First-principles data

When Ir2Sc4Cd (space group R-3m, rhombohedral) is calculated with PBEsol, the electronic DOS in a window of about ±0.2 eV centered on the Fermi energy is 0.697 states/eV per atom, the VRH shear modulus G is 33.11 GPa, the isotropic Young's modulus in the Voigt–Reuss–Hill (VRH) scheme is 90.81 GPa, the elastic constant C11 is 155.2 GPa, the elastic constant C12 is 105.5 GPa and the elastic constant C13 is 92.54 GPa.